{"formula": "amorphous Al2O3 with 7.2 OH/nm²", "case": "trimethoxy(phenyl)silane adsorbed, 2.22 nm² of surface per supercell", "xc": "r2SCAN+rVV10", "remark": "one patch of a glass that a learned potential made; the slab has a lower form", "change in the cell's dipole moment on adsorption (positive if its positive end points outward) [e Å]": 0.55, "zero-point correction to the adsorption energy [eV]": 0.09, "harmonic entropy of adsorption (250 °C, 1 bar) [J/(mol K)]": -248}
{"formula": "single-silanol-terminated (101) surface of α-cristobalite SiO2 with a hydroxyl density of 4.9 nm⁻²", "case": "etch step (*NH)2(*O)SiF + H2O(g) → (*NH)2SiF(OH) + *OH (H2O breaking the Si-O back bond; NH in place of two of the site's O neighbours), simulation box with 1.63 nm² in-plane area", "xc": "r2SCAN+rVV10", "change in the cell's outward dipole (with the products adsorbed, from the surface before the step) [e Å]": 0.17}
{"formula": "monoclinic HfO2", "case": "substitutional nitrogen impurity at the oxygen site, 3-fold Hf-coordinated O site, mean distance 2.08 Å, total magnetic moment 1 μB for q = 0 and 0 μB for q = -1, metastable configuration for q = -1", "xc": "HSE06", "remark": "one charge is never the lowest (negative U)", "transition level above valence band (0/-1) [eV]": 2.16, "transition level below conduction band (0/-1) [eV]": 3.56}
{"formula": "gas-phase reaction Ni(CO)3(py) → Ni(CO)3 + pyridine", "case": "py: pyridine", "xc": "a collision-limit estimate on PBE0-D3(BJ)", "remark": "not checked against measurements", "log10 of an upper bound on the high-pressure rate constant in s⁻¹ (200 °C)": 9.7, "log10 of an upper bound on the high-pressure rate constant in s⁻¹ (300 °C)": 11.1, "log10 of an upper bound on the high-pressure rate constant in s⁻¹ (400 °C)": 12.1}